| formula | space group | case | functional | remark | result |
|---|---|---|---|---|---|
| (100) orthorhombic SiTi5 surface | Cmmm, #65 | 3.9 Å thick | r2SCAN | - | mean distance to the nearest neighbour 2.630 Å; distance between the film's outermost nuclei 2.218 Å; shortest distance between two atoms 2.569 Å |
| monoclinic BrISc | P21/m, #11 | sulfur substitutional on bromine, 1/8 substitution | LDA | doubtful: it includes the strain energy of another functional's geometry | substitution energy -0.47 eV |
| tetragonal BaGa2Pt2 | P4/nmm, #129 | - | HISS | - | density of states within about 0.2 eV of the Fermi level 0.468 states/eV per atom |
| tetragonal BaGaZn3 | I4mm, #107 | neutral barium vacancy, 25-atom host supercell, chemical potentials taken from the elemental phases | PBEsol | - | formation energy 3.02 eV |
| RbO2 | C2/c | (010) surface, 6.8 Å film | PBEsol | - | density of states within about 0.2 eV of the Fermi level 1.518 states/eV per atom |
| trigonal Au2In6Sn | P-3m1, #164 | - | BEEF-vdW | doubtful: it includes the strain energy of another functional's geometry | formation energy -0.06 eV per atom |
| Hf2VS4Te2 | C2/m | - | rVV10 | without LO-TO splitting | highest zone-center phonon 333 cm⁻¹ |
| orthorhombic Ga5NP4 | Imm2, #44 | - | PBEsol | - | volume 18.1 Å³ per atom |
| orthorhombic B2CoNb | Pnma, #62 | - | HSE06 | - | density of states within about 0.4 eV of the Fermi level 0.322 states/eV per atom |
| Ir2Al8Ge | C2/m | (010) surface, 21.4 Å film | HSE06 | - | theoretical band gap 0.00 eV |
| (10-10) hexagonal Ag3GeSi2Y3 surface | P-62m, #189 | 6.0 Å thick | r2SCAN | - | surface energy 1.57 J/m² |
| trigonal As2Te | P-3m1, #164 | - | optB88-vdW | - | theoretical gap between filled and empty levels 0.000 eV |